HfZr5N6 (C2/m), -1% biaxial strain in the (100) plane; PBEsol; mean density of states in a window of roughly ±0.4 eV centred on EF 0.300 states/eV per atom; total energy per atom referenced to zero strain 4.235 meV atom⁻¹; average in-plane stress (tensile positive) -5.882 GPa
ZrCd2 (I4/mmm), -3% biaxial strain in the (001) plane; PBEsol; strain perpendicular to the (001) plane 4.229 %
tetragonal CaTiO3 (I4/mcm), -1% uniaxial strain along [110]; GLLB-SC (remark: doubtful); hole effective mass mh* harmonically averaged over directions 2.430 m0
ZnSiN2 (R3m); PET-OMat-S+D3(BJ) (machine-learned potential); bulk modulus B0 175 GPa
W2MnB2 (P4/mbm); PBEsol; ΔHf -0.46 eV atom⁻¹
ZrSnSe4, nanosheet, -0.8% biaxial strain in its plane; r2SCAN; mean density of states in a window of roughly ±0.2 eV centred on EF 0.153 states/eV per atom
InS (P63/mmc), started as wurtzite; PET-OMAD-S (machine-learned potential) (remark: doubtful: it includes the strain energy of another functional's geometry); ΔE relative to P63/mmc 190.0 meV atom⁻¹
ordered KTa0.5Nb0.5O3 (P4/mmm), +0.5% biaxial strain in the (110) plane; HSE06@PBE; calculated Eg^dir 3.830 eV
KAg3Li4S4 (P-43m); PBEsol; atomic volume 18.9 A^3/atom
ordered Mg2Ge0.5Si0.5O4 (P3m1), +1.6% uniaxial strain along [0001]; GLLB-SC (remark: doubtful: the differences between the cells may be largely numerical noise or rounding); CBM effective mass 0.51 m0
Na2SnTeO6 (R-3); PBE; ΔHf -1.45 eV atom⁻¹
Rb2PdF6 (Fm-3m), -1% biaxial strain in the (001) plane; PBEsol (remark: without LO-TO splitting); maximum zone-center phonon frequency (no LO-TO splitting) 592 1/cm